Computed values

Task: estimate the PBEsol result for a neutral Sb-on-Ge antisite (site 2 of 2) in La8Ge5Sb (I-4) (28-atom simulation cell, with respect to the elemental phases).
Answer: formation enthalpy -0.71 eV